DFT results

Formula, Case, Functional, Result
transition state of the gas-phase ligand exchange Cu(dmap)2 + Zn(C2H5)2 → Cu(C2H5)(dmap) + Zn(C2H5)(dmap), doublet path; dmap: 1-dimethylamino-2-propoxide, ωB97X-D3(BJ), Zn-O distance (forming bond) 2.02 Å; Zn-O Mayer bond order (forming bond) 0.29
the reactant complex of the gas-phase ligand exchange Cu(P(CH3)3)(acac) + Zn(C2H5)2 → Cu(P(CH3)3)(C2H5) + Zn(C2H5)(acac), singlet; acac: acetylacetonate, ωB97X-D3(BJ), Zn-O distance (bond that the reaction forms) 2.21 Å; Zn-O Mayer bond order (bond that the reaction forms) 0.12